Calculated properties

crystal	space group	system	functional	remark	result
Sr$_{4}$SnP	P4/mmm	neutral tin on the phosphorus site (Sn$_{P}$), 24-atom simulation cell	HSE06	-	electronic DOS in a window of about ±0.4 eV centered on the Fermi energy 0.335 states/eV per atom
In$_{2}$AlAs$_{3}$	P2$_{1}$	aluminum-site iron (Fe$_{Al}$), 1 out of 4	r2SCAN	-	total spin moment m$_{s}$ of the cell 5 μB; max. atomic spin moment m$_{s}$ 3.636 μB
Fr$_{2}$MgSeS	Ima2	-	HSE06	-	mean interatomic distance between selenium and its 2 nearest neighbouring atoms 2.616 Å
Ag9Cu	C2/m	(110) surface, 11.2 Å film	r²SCAN+D3(BJ)-ATM	-	electronic DOS in a window of about ±0.2 eV centered on the Fermi energy 0.293 states/eV per atom
BeSe (beryllium selenide)	P$\bar{3}$m1	selenium-site sulfur (S$_{Se}$), 1 out of 18	MACE-MPA-0+D3(BJ) (machine-learned potential)	-	substitutional energy -0.6 eV
Ca$_{4}$PdIn	C2/c	-	rev-vdW-DF2	doubtful: it includes the strain energy of another functional's geometry	heat of formation -0.4 eV/atom
ordered ZrS$_{0.5}$Se$_{1.5}$	Pmn2$_{1}$	free-standing 2D crystal, thickness of 2 layers	mBEEF	doubtful	electron affinity 5.3 eV
TaNbGe	Pnma	germanium-site silicon (Si$_{Ge}$), 1 out of 8	HSE06	doubtful: it includes the strain energy of another functional's geometry	substitutional energy -0.5 eV